First-principles data

crystal & symmetry & system & method & remark & result \\
\hline
trigonal Ta$_{2}$W$_{3}$MoN$_{6}$ & P3m1 & neutral N vacancy (next to 3 Mo and 1 W), supercell size: 48 atoms, reference: pure elements & DFT-HSE06 & doubtful: it includes the strain energy of another functional's geometry & defect formation enthalpy ΔH$_{f}$ 0.40 eV \\
monoclinic KLiZnTe$_{2}$ & C2/m & (100)-oriented surface, 18.0 Å thin film & HSE12 & - & IP 4.80 eV \\